## BaPbZr₂O₆ (R3), ion: O, by: vacancy, directions: 1
r²SCAN (on a learned potential's structures, which DFT didn't relax again where its forces were small, with any size correction from that potential's own relaxations) results
activation energy for oxygen migration by the vacancy mechanism along the most favourable path: 0.57 eV